MACE-MPA-0 (machine-learned potential) gives Ba2GaTaO6 in P4/mmm (remark: without LO-TO splitting) a highest zone-center phonon of 675 cm⁻¹.
DFT-PBEsol predicts that Ta2Nb3C5 in C2/m has a volume of 11.0 Å³ per atom.